Simulation summary

Within PBEsol, a Ge atom occupying an As lattice site (Ge_As) in monazite-type LaAsO4 (No. 14) (substituted fraction x = 1/4) (remark: doubtful: two programs disagree under PBEsol) is found to have a ΔE_sub of 1.44 eV.